Calculated properties

At the optB88-vdW//r2SCAN+rVV10 level, the reaction Ru(EtCp)* + H2 → RuH(EtCp)* + H* (with that H on an atom that held the fragment) on amorphous SiO2 with 4.1 OH per nm², carrying the product of O-H* + Ru(EtCp)(dmpd) → O-Ru(EtCp)* + Hdmpd (in-plane cell area 1.45 nm²) (remark: not checked against measurements; one patch of a glass that a learned potential made; the precursor's own reaction is doubtful; the reference surface isn't in its lowest form; the reference surface relaxed to a lower form; the slab has a lower form) shows an activation barrier (from the adsorbed state) of 0.92 eV and a transition-state energy (relative to the separated reactants) of 0.57 eV. According to rev-vdW-DF2//r2SCAN+rVV10, the reaction PH3(g) → PH2* + H* (dissociative adsorption) at two neighbouring rebonded atoms at a step's foot (bare Si and bare Si) on otherwise H-covered Si(001)-2×1 with rebonded SB steps (4.73 nm² cell) (remark: r2SCAN+rVV10 missed its lab check on barriers) has an activation barrier (from the adsorbed state) of 0.06 eV, a transition-state energy (relative to the separated reactants) of -1.00 eV and a reverse barrier of 1.56 eV.